First-principles data

Calculations on interstitial P in monoclinic As2Se3 (P21/c) with DD-RSH-CAM (remark: a lower state may be missing; a further charge may be stable; this method missed its lab check) yield a most positive thermodynamically stable charge state of 3 e and a lowest stable charge state q of -3 e.

Calculations on S on N's site in GaAl7N8 (Cm) (an ordered alloy, on the 4b site with 4 Al neighbours at a mean 1.89 Å) with DD-RSH-CAM (remark: a lower state may be missing; this method missed its lab check) yield a most positive thermodynamically stable charge state of 1 e and a lowest stable charge state q of 0.00 e.

With DD-RSH-CAM, we obtain for interstitial Al in ZrO2 (P42/nmc) (remark: a lower state may be missing; a further charge may be stable; this method missed its lab check) a most positive thermodynamically stable charge state of 3 e and a lowest stable charge state q of 0.00 e.

With r²SCAN with HSE06 band edges, we obtain for interstitial B in alpha-Si3N4 (P31c) (remark: a lower state may be missing) a most positive thermodynamically stable charge state of 3 e and a lowest stable charge state q of -3 e.

Calculations on an Y_Zr center in HfZrO4 (P21) (an ordered alloy) with hybrid DFT (HSE06) (remark: not checked against measurements) yield a most positive thermodynamically stable charge state of 1 e and a lowest stable charge state q of -1 e.

Calculations on a K_i center in B1 MgO with hybrid DFT (HSE06) (remark: a lower state may be missing; this method missed its lab check) yield a most positive thermodynamically stable charge state of 1 e and a lowest stable charge state q of 0.00 e.

Calculations on a K_Ge center in diamond-cubic Ge (Fd-3m) with DD-RSH-CAM (remark: a further charge may be stable; this method missed its lab check) yield a most positive thermodynamically stable charge state of 0.00 e.

With DD-RSH-CAM, we obtain for W on Sc's site in ScAl7N8 (Cm) (an ordered alloy) a most positive thermodynamically stable charge state of 3 e and a lowest stable charge state q of -2 e.